DFT results

## triclinic CdTlF₆ (cadmium thallium fluoride) [P1̄, no. 2]
HSE06+D3(BJ) results
density of states within about 0.2 eV of the Fermi level: 0.306 states/eV per atom

## monoclinic HgSbP [Cm, no. 8]
r2SCAN results
density of states within about 0.2 eV of the Fermi level: 0.076 states/eV per atom

## orthorhombic Ca₂PdNiZn intermetallic [Imm2, no. 44], under 5 GPa pressure
HSE12 results
density of states within about 0.2 eV of the Fermi level: 0.312 states/eV per atom

## trigonal Y₃As₂Bi [P3̄m1, no. 164], (0001) biaxial strain, ε = +0.8%
PBEsol results
density of states within about 0.2 eV of the Fermi level: 0.223 states/eV per atom
energy relative to the unstrained cell: 1.087 meV/atom
mean in-plane stress, positive in tension: 0.848 GPa